DD-RSH-CAM predicts that CaCdOSe (space group No. 186) has a calculated E$_{g}$ (direct) of 2.752 eV.
DFT-HSE06 predicts that AgBiMg (space group No. 186) has an enthalpy of formation of -0.1 eV/atom.
DFT-PBEsol gives AlAs$_{3}$GaIn (space group No. 156) (under uniaxial strain of -1.5% in the [0001] direction) a calculated E$_{g}$ (direct) of 0.236 eV.
MS-PBEl gives Cu$_{2}$Se$_{3}$Zr (space group No. 12) (remark: doubtful: it includes the strain energy of another functional's geometry) an enthalpy of formation of -0.7 eV/atom.